TaNb14Fe (P4/mmm) was studied in r²SCAN, where its mean spins by Hirshfeld partitioning (Fe) equals 2.28 μB.
Within r²SCAN, CrRh3 (P63/mmc) (remark: With all its spins parallel, the crystal lies 28 meV per spin above this order in r2SCAN, which is far more than in the model. So its spins don't follow the model, and none of these values can be relied on) is found to have a mean spins by Hirshfeld partitioning (Cr) of 2.53 μB.
Within r²SCAN, Sc6MnAl2 (P-62m) is found to have a mean spins by Hirshfeld partitioning (Mn) of 3.58 μB.
Within r²SCAN, Cr2Rh6Ir (C2/m) is found to have a mean spins by Hirshfeld partitioning (Cr) of 2.65 μB.
Sc4CoPdCu2 (R-3m) was studied in r²SCAN, where its mean spins by Hirshfeld partitioning (Co) equals 1.27 μB.
K2VTe3 (P-1) was studied in r²SCAN (remark: The state that began with all its spins parallel has moments of quite other sizes, and lies 27 meV per spin above this order in r2SCAN+rVV10, which is far less than in the model. So its spins don't follow the model, and none of these values can be relied on), where its mean spins by Hirshfeld partitioning (V) equals 0.94 μB.
Within r²SCAN, Sc3Mg2Co (Cmmm) is found to have a mean spins by Hirshfeld partitioning (Co) of 0.58 μB.
Within r²SCAN, Zr2FeIn (P4/mmm) is found to have a mean spins by Hirshfeld partitioning (Fe) of 1.88 μB.
Within r²SCAN, RuIrO4 (Cmmm) is found to have a mean spins by Hirshfeld partitioning (Ru) of 0.66 μB.
Within r²SCAN, Mo2CrGa (Ama2) is found to have a mean spins by Hirshfeld partitioning (Cr) of 1.79 μB.